DFT results

We ran r2SCAN+rVV10 on a slab model of the tetragonal Hf$_{0.5}$Zr$_{0.5}$O$_2$ (100) surface (P42/nmc, free-standing, 4 cation layers) (hkl relative to a 3.6 Å × 3.6 Å × 5.2 Å cell, alternating Hf and Zr cation planes, unpassivated) (remark: not checked against measurements; the film left that phase as it relaxed, and what it became depends on the search) and found that its average surface M–O_3c bond length is 2.14 Å and its average Bader charge of surface O_3c is -1.31 e. We ran ωB97M-V/SMD//B3LYP-D4 on the aqueous cleavage of the Si-O bond of Si(OH)-O at a corner of the cube Si8O12, whose other corners bear H (a cluster model of SiO2) by OH⁻ (3 extra explicit H2O, [etchant] = 1 M, associative pathway) (remark: this method missed its lab check; the change with temperature is unreliable) and found that its overall free-energy barrier ΔG‡ (80 °C, largest climb from the reactants or any earlier minimum) is 69.6 kJ mol⁻¹ and its log10 of the pseudo-first-order Eyring rate constant per bond in s⁻¹ at 80 °C and 1 mol/L etchant is 2.6. When an In atom (bonded to 6 O; 3.98 Å from the defect) at interstitial H (charge -1; as H on metal; nearest metals Zn at 1.6 Å, Zn at 1.7 Å, Zn at 2.9 Å, Zn at 3.1 Å and In at 3.3 Å) in low-density amorphous InGaZnO$_4$ (5.53 g/cm³) is calculated with LAK on r2SCAN geometries (remark: such values missed their lab check, which had only other elements; a learned potential made the glass; usually not the lowest form at this charge), the ¹¹⁵In C_Q is -287 MHz. When gaseous HfMe2 (name: dimethylhafnium) is calculated with ωB97M-V//ωB97X-D3(BJ), the Hf(5d) character of the attached electron's orbital at the anion's equilibrium geometry is 92 %, the residual weight of the relaxed anion's extra-electron orbital after projecting out the occupied free-atom shells is 7 % and the root-mean-square orbital radius r$_{rms}$ of the excess electron (relaxed anion) is 1.7 Å. We ran r2SCAN+rVV10 on the reaction [C4H9N]H* + HfCp(NMe2)3 → [C4H9N]Hf(C5H5)(NMe2)2* + HNMe2 (HfCp(NMe2)3 = (cyclopentadienyl)tris(dimethylamido)hafnium) at a full inhibitor layer of butylamine (bound by BuNH2 → C4H10N* + ½ H2; 2.5 per nm²) on clean (0001) surface of ruthenium (slab cell with a surface area of 1.57 nm²) (remark: not checked against measurements; the separated products may be too high) and found that its reaction energy to the fully separated products, referenced to the separated reactants is 0.35 eV. When polar orthorhombic (Pca21) HfO2 with Y on 3.12% of the cation sites, Sc on 3.12% of the cation sites and compensating vacancies on 1.56% of the O sites (stress-free, one quasi-random Hf30YScO63 cell, uniform polarization reversal with oxygen crossing the cation planes, through Pbcm) is calculated with LDA (remark: not checked against measurements), the energy barrier for polarization reversal is 162.3 meV per formula unit, the energy of the polarization-reversed state with respect to the starting state, for a fixed dopant arrangement is 2.8 meV per formula unit and the ferroelectric polarization P$_s$ along c, half of the total reversal 2P_s is 66.9 μC cm⁻². When molybdenum at an interstitial site ($\mathrm{Mo_{i}}$) in monoclinic hafnium(IV) oxide (charge -1, spin 1/2, about C1 symmetry, nucleus: Hf with 7 O at 2.12 to 2.27 Å and 1 Mo at 2.53 Å, 2.53 Å from the atom with the most spin) is calculated with DD-PBE0 on HSE06 geometries, the spin density integrated over the atom's Voronoi cell is -0.014 electrons. When Zr-substituted HfO$_2$ with the tetragonal P42/nmc structure and an Zr cation fraction of 50% (fully relaxed, single Hf$_{16}$Zr$_{16}$O$_{64}$ SQS) is calculated with r²SCAN, the minimum pseudocubic lattice parameter is 5.075 Å, the intermediate edge length of the pseudocubic cell is 5.075 Å and the longest pseudocubic lattice constant is 5.213 Å. We ran r2SCAN+rVV10 on polar orthorhombic (Pca21) ZrO$_2$ ((011) epitaxial film, in-plane biaxial strain 0%) and found that its mean atomic charge of Zr from Bader analysis is 2.69 e and its mean atomic charge of O from Bader analysis is -1.35 e. When aqueous-phase Ge–H bond breaking by the OH⁻ ion in GeH(GeH$_3$)$_2$-H (a molecular model of germanium) (no further explicit waters, etchant at 1 mol/L, direct path with no adduct) is calculated with LC-ωPBE-D3(BJ)/SMD//B3LYP-D4 (remark: this method missed its lab check; rough, as its top isn't a saddle; with so few waters the separated reactants lie too high, so the etchant seems too reactive; ωB97M-V's barriers for Ge and SiGe are far above those from measured etch rates), the overall free-energy barrier ΔG‡ (25 °C, largest climb from the reactants or any earlier minimum) is 85.7 kJ mol⁻¹ and the log10 of the pseudo-first-order Eyring rate constant per bond in s⁻¹ at 25 °C and 1 mol/L etchant is -2.2. When MoO2Br2 adsorbed on a full inhibitor layer of acetylacetone (enol) (bound by Hacac + OH* → C5H7O2* + H2O; 3.6 per nm²), less one molecule per cell, on amorphous Al2O3 with 7.2 OH per nm² (1.11 nm² cell, gas at 10 Pa) is calculated with transition-state theory on r2SCAN+rVV10 (remark: not checked against measurements; one patch of a glass that a learned potential made; the slab has a lower form; with estimated vibrations), the log10 of the fractional coverage of physisorbed or chemisorbed intact molecules in equilibrium with the gas at 400 °C, not counting reactions is -5.9. We ran LDA on polar orthorhombic (Pca21) ZrO$_2$ with Sr on 3.12% of the cation sites and compensating vacancies on 1.56% of the O sites ((111) layer under equibiaxial strain of +3%, one Zr$_{31}$SrO$_{63}$ special quasi-random cell, domain-wall-free switching through Pbcm with oxygen displaced across the cation layers) (remark: not checked against measurements) and found that its energy barrier for polarization reversal is 153.1 meV per formula unit, its energy of the polarization-reversed state with respect to the starting state, for a fixed dopant arrangement is -2.7 meV per formula unit and its ferroelectric polarization P$_s$ along c, half of the total reversal 2P_s is 79.8 μC cm⁻².